First-principles data

r2SCAN+rVV10 run on a Si dangling bond (backed by three Si) near the interface of HfO2 on Si(001), 0.6 Å into the Si from interface 1, the upper (001) face of Si against HfO2, total charge 0, reaction: Si-H + H′2 → Si-H′ + HH′ (remark: one path at one site in one model; an end point may not be fully relaxed; the same calculation in HSE06 missed its lab check) finished: EIS − [E(neutral passivated site) + E(H₂, gas)] = 0.19 eV, product-state energy referenced to the isolated neutral passivated defect and gaseous H₂ = 0.30 eV